Crystal; Space group; Theory; Calculated energy separation between the highest filled and lowest empty states [eV]
HgSSeZn; P3m1, No. 156; PBE+D3(BJ); 0.000